Simulation summary

## a free-standing (100) film of 6 cation layers cut from polar orthorhombic (Pca21) Hf0.5Zr0.5O2, polar axis c, Hf and Zr in alternate planes, with 2 H2O taken up on each face per 26 Å² cell
LDA on r²SCAN+rVV10 geometries results
remark: the same calculation in r2SCAN+rVV10 missed its lab check; the bare film is only metastable
adsorption energy per H₂O relative to the bare film (negative if favorable): -1.829 eV

## a free-standing (110) film of 6 cation layers cut from tetragonal (P42/nmc) ZrO2, indexed on a 3.6 × 3.6 × 5.2 Å cell, with 1 × (O replaced by 2 Cl) on each face per 26 Å² cell
r²SCAN on r²SCAN+rVV10 geometries results
remark: not checked against measurements; the bare film is only metastable; it may have no barrier to the lower form; only metastable
total-energy change per oxygen atom of the bare film replaced by 2 Cl, with uptake of HCl and release of H₂O (exothermic if negative): -1.246 eV

## vacuum-separated HfO₂ (100) slab containing 6 cation planes and constructed from the antipolar orthorhombic structure (space group Pbca), 1 O removed from each face of the 26 Å² slab cell with 2 F added for each one, indexed using cell edges of 10.0, 5.2 and 5.0 Å
one-shot HSE06 on r²SCAN+rVV10 orbitals and geometries results
remark: not checked against measurements; the bare film is only metastable
total-energy change per oxygen atom of the bare film replaced by 2 F, with uptake of HF and release of H₂O (exothermic if negative): -2.506 eV
ionisation potential shift relative to the clean slab (measured from the bulk valence band maximum, averaged over the two faces): 1.23 eV